Computed values

Q: What does SevenNet-0 (machine-learned potential) give for Sr2CaCu3O6 [C2/m]?
A: The shear modulus (Hill average) is 58.69 GPa, the Young's modulus (Hill average) is 149.8 GPa, the highest zone-centre vibration of the computed cell is 494.8 cm⁻¹, the energy of mixing from SrCuO2 and CaCuO2 in the P4/mmm structure is 7.662 meV/atom, the Poisson's ratio (Hill average) is 0.277 and the longitudinal speed of sound in a polycrystal is 5.984 km/s.

Task: estimate the SevenNet-0+D3(BJ) (machine-learned potential) result for a neutral germanium antisite on the nitrogen site (next to 3 Ge and 1 Si) in ordered Sn0.5Ge2Si0.5N4 [F-43m] (28-atom simulation cell, with respect to the elemental phases).
Answer: defect formation energy 4.30 eV

Q: What does GGA-PBEsol give for SrAg4 [I4/mmm]?
A: The density of states within about 0.4 eV of the Fermi level is 0.360 states/eV per atom.

Q: What does BEEF-vdW give for a lead-for-silver substitution in ordered Ag2S0.5Se0.5 [P4mm] (1 out of 16)?
A: The substitution energy is 0.64 eV.

Q: What does HSEsol give for WV2O5N [Cmm2] (small pair separation)?
A: The density of states within about 0.4 eV of the Fermi level is 0.032 states/eV per atom, the spin polarisation near the Fermi level is 99.36 %, the net spin moment of the cell is 6 μB and the largest spin moment on one atom is 1.494 μB.

Q: What does r2SCAN+rVV10 give for MgLaPd2 [R-3m] (remark: doubtful: it includes the strain energy of another functional's geometry)?
A: The energy of formation is -0.75 eV per atom.

Task: estimate the HSE06 result for ZrIr2Co [C2/m].
Answer: theoretical band gap 0.00 eV

Q: What does LDA give for a neutral scandium antisite on the zinc site (site 4 of 4) in Mg3ScZn8 [P3m1] (36-atom simulation cell)?
A: The density of states within about 0.4 eV of the Fermi level is 0.391 states/eV per atom.

Task: estimate the HSE12 result for hexagonal ZrO [P-62m].
Answer: density of states within about 0.4 eV of the Fermi level 0.019 states/eV per atom

Q: What does GGA-PBEsol give for Sr3Cu2Ga7 [C2/m]?
A: The density of states within about 0.4 eV of the Fermi level is 0.398 states/eV per atom, the shear modulus (Hill average) is 39.93 GPa, the Young's modulus (Hill average) is 98.30 GPa, the Poisson's ratio (Hill average) is 0.231, the longitudinal speed of sound in a polycrystal is 4.288 km/s and the transverse speed of sound in a polycrystal is 2.537 km/s.

Q: What does r²SCAN give for a palladium-for-cobalt substitution in L21 Co2FeAl (1 out of 16)?
A: The density of states within about 0.4 eV of the Fermi level is 0.238 states/eV per atom, the spin polarisation near the Fermi level is 42.34 %, the net spin moment of the cell is 41 μB and the largest spin moment on one atom is 2.957 μB.

Q: What does r²SCAN give for a neutral missing titanium atom in TiCo [Pnma] (supercell size: 32 atoms, chemical potential limit: Co-rich)?
A: The defect formation energy is 2.66 eV.

Task: estimate the MACE-MPA-0 (machine-learned potential) result for a neutral V interstitial in Ca2VN3 [Cmc21] (36-atom cell, from the pure elements).
Answer: defect formation energy 2.44 eV

Task: estimate the r²SCAN result for Rh4CuNiAl6 [C2/m].
Answer: energy of formation -0.90 eV per atom

Task: estimate the SG4 result for the Zr2PdSi2 (100) surface [Immm] (5.7 Å thick).
Answer: work function 3.83 eV

Q: What does r²SCAN give for a (11-20) slab of NaTiS2 (~10 Å thick, outermost Na replaced by Ag)?
A: The work function is 4.44 eV.

Q: What does HSE06 give for a neutral As vacancy (site 4 of 5) in GaAl7P3As5 [Pm] (32-atom cell, from the pure elements) (remark: doubtful: it includes the strain energy of another functional's geometry)?
A: The defect formation energy is 4.52 eV.

Task: estimate the r²SCAN result for the WPt2 (001) surface [Cmcm] (11.3 Å thick).
Answer: mean distance to the nearest neighbour 2.672 Å, distance between the film's outermost nuclei 9.116 Å and shortest distance between two atoms 2.622 Å

Task: estimate the HSEsol result for the MoSn5 (100) surface [I4/mcm] (7.1 Å thick) (remark: doubtful).
Answer: density of states within about 0.2 eV of the Fermi level 0.387 states/eV per atom

Task: estimate the r²SCAN result for a neutral Sb-on-Al antisite (site 2 of 2) in GaAl3Sb4 [Pmm2] (32-atom cell).
Answer: mean outward shift of the defect site's first shell of neighbours 0.269 Å and largest shift of a host atom 0.280 Å

In the lab, bulk SrTiO3 (Pm-3m) shows a band gap of 3.2 eV (bulk).
Q: What does r²SCAN give for the SrTiO3 (10-11) surface [R-3] (17.8 Å thick)?
A: The theoretical band gap is 3.98 eV.

Task: estimate the r2SCAN+rVV10 result for a chromium-for-tantalum substitution in 1T-TaS2 [P-3m1] (doped with 11.1% chromium).
Answer: density of states within about 0.4 eV of the Fermi level 0.411 states/eV per atom, spin polarisation near the Fermi level -4.13 %, net spin moment of the cell 2.5 μB and largest spin moment on one atom 2.624 μB

Task: estimate the GGA-PBEsol result for the ZrV4Ru5 (110) surface [P4/mmm] (8.4 Å thick).
Answer: surface energy 2.66 J/m²

Task: estimate the v2-sregTM result for a bismuth-for-titanium substitution in Sr3Ti2RhO9 [P-3m1] (1 out of 6).
Answer: density of states within about 0.4 eV of the Fermi level 0.249 states/eV per atom, spin polarisation near the Fermi level -36.95 %, net spin moment of the cell 2.009 μB and largest spin moment on one atom 0.384 μB

Q: What does r²SCAN give for a neutral antimony antisite on the sulfur site (site 3 of 4) in a sheet of Sb6S4Se2Te3 (30-atom simulation cell, with respect to the elemental phases) (remark: doubtful: it includes the strain energy of another functional's geometry)?
A: The defect formation energy is 1.14 eV.

Task: estimate the PET-MAD-S 1.6 (machine-learned potential) result for a sulfur-for-tellurium substitution (site 1 of 2) in La8GeP3Te4 [R-3m] (1 out of 8).
Answer: substitution energy -0.86 eV

Task: estimate the GGA-PBEsol result for the Ta3Al (001) surface [Cmcm] (9.3 Å thick).
Answer: density of states within about 0.2 eV of the Fermi level 0.811 states/eV per atom

Q: What does GGA-PBEsol give for the InGa2As3 (110) surface [C2221] (5.5 Å thick)?
A: The surface energy is 0.70 J/m².

Q: What does GGA-PBEsol give for NdAlGe2 [P-3m1]?
A: The density is 6.127 g/cm³, the mean distance to the nearest neighbour is 2.652 Å, the lattice constant a is 4.223 Å, the lattice constant c is 11.11 Å and the mean distance from Ge to its 3 nearest neighbours is 2.531 Å.

Task: estimate the GGA-PBEsol result for a selenium-for-antimony substitution (site 3 of 3) in ordered In0.2Ga0.8As0.4Sb0.6 [R3m] (1 out of 9) (remark: doubtful: it relaxed to a cell whose proportions differ from the given one's by over 8%).
Answer: density of states within about 0.4 eV of the Fermi level 0.152 states/eV per atom

Q: What does r²SCAN give for a silicon-for-boron substitution in Li3ScB2O6 [P21/c] (1 out of 8)?
A: The theoretical widest gap near the Fermi level is 3.636 eV and the theoretical gap between filled and empty levels is 1.461 eV.

Q: What does HSE06 give for ordered Ba0.5Ca0.5MoO4 [I-4]?
A: The energy of formation is -2.58 eV per atom.